* Cs2CuSbF6 (P4/mmm): LDA+U CBM effective mass 0.42 m_0